First-principles data

1. CuInSiS4 (space group I-4): strained cells' stresses (r2SCAN+rVV10) input longitudinal modulus for the AMSET calculation 81 GPa
2. monoclinic strontium orthogermanate (space group P21/c): strained cells' stresses (r2SCAN) input longitudinal modulus for the AMSET calculation 145 GPa
3. ilmenite-type ZnTiO3 (space group R-3): strained cells' stresses (r2SCAN) input longitudinal modulus for the AMSET calculation 278 GPa
4. ternary skutterudite Ge3Ir2Se3: strained cells' stresses (r2SCAN) input longitudinal modulus for the AMSET calculation 223 GPa